DFT results

ωB97M-V/SMD//B3LYP-D4 predicts that the breaking of the Si-C bond by H2O attack on Si(CH3)3-CH3 (a molecular model of low-k organosilicate) in aqueous media (3 further explicit waters, in pure water, dissociative path) (remark: this method missed its lab check) has an in vacuo electronic energy contribution to the free energy of activation at 25 °C of 297.2 kJ/mol, a contribution of implicit solvation to the free energy of activation at 25 °C of -106.8 kJ/mol, a zero-point energy contribution to the Gibbs free energy of activation at 25 °C of -9.5 kJ/mol, a thermal enthalpy contribution to the Gibbs free energy of activation at 25 °C of 3.3 kJ/mol and an entropic contribution (−TΔS‡) to the Gibbs free energy of activation at 25 °C of 32.7 kJ/mol.
r²SCAN gives interstitial F next to interstitial H in monoclinic HfO2 in P21/c (charge 0) (remark: such values missed their lab check, which had only other elements; the frozen core may make Hf's shifts 10 to 20% too large) a defect-induced change in the 4f binding energy of one hafnium atom 1.9 Å from the center of the defect (initial-state model, relative to the perfect crystal) of 0.17 eV, a defect-induced change in the 4f binding energy of one hafnium atom 2.0 Å from the center of the defect (initial-state model, relative to the perfect crystal) of 0.35 eV, a defect-induced change in the 4f binding energy of one hafnium atom 2.4 Å from the center of the defect (initial-state model, relative to the perfect crystal) of 0.24 eV, a defect-induced change in the 4f binding energy of one hafnium atom 3.7 Å from the center of the defect (initial-state model, relative to the perfect crystal) of 0.27 eV and a defect-induced change in the 4f binding energy of one hafnium atom 4.0 Å from the center of the defect (initial-state model, relative to the perfect crystal) of 0.01 eV.